Computed values

* Mg2PtCu in Fm-3m: isotropic Eliashberg theory in r²SCAN isotropic Eliashberg Tc (r2SCAN) 0.0 K
* Pd3Pb in I4/mmm: isotropic Eliashberg theory in r²SCAN isotropic Eliashberg Tc (r2SCAN) 0.0 K
* CaBeSi in P-6m2: isotropic Eliashberg theory in r²SCAN isotropic Eliashberg Tc (r2SCAN) 0.5 K